[DFT (r2SCAN)] hexagonal BaAu2 (P6/mmm, No. 191), single strontium impurity atom (remark: it replaces Ba; with a chemical potential of -2.14 eV for the replaced atom): solution energy referenced to the solute's elemental chemical potential = -1.97 eV
[DFT (r2SCAN)] monoclinic Sc4Se3S2(001) (C2/m, No. 12), S-terminated, with Sc beneath: work function = 3.91 eV